* LiCu5BeBF16 in P-1: r2SCAN+rVV10 largest site-resolved magnetic moment 0.76 Bohr magnetons, magnetization 0.00 T, energy gain of the FM state over the most stable alternative spin configuration -20 meV per magnetic atom